Computed values

[r²SCAN+rVV10] wurtzite GaN with Be on 12.5% of the cation sites and Si on 12.5% of the cation sites, stress-free, one quasi-random Ga36Be6Si6N48 cell: effective coordination number of N = 3.8, mean bond length of N = 1.884 Å
[r²SCAN+rVV10] Zn/Hf co-doped zinc-blende AlN (4.17% Zn and 4.17% Hf, as fractions of cation sites), no applied stress, one SQS realization with cell contents Al₄₄Zn₂Hf₂N₄₈: effective coordination number of N = 3.9, mean bond length of N = 1.901 Å
[r²SCAN+rVV10] Li-P co-doped wurtzite AlN with 8.33% Li and 8.33% P on the cation sites, no applied stress, one SQS realization with cell contents Al₄₀Li₄P₄N₄₈: effective coordination number of N = 3.6, mean bond length of N = 1.847 Å
[r²SCAN+rVV10] Zn/Ta co-doped rocksalt AlN with 25% Zn and 12.5% Ta on the cation sites, no applied stress, one SQS realization with cell contents Al₃₀Zn₁₂Ta₆N₄₈: effective coordination number of N = 5.7, mean bond length of N = 2.071 Å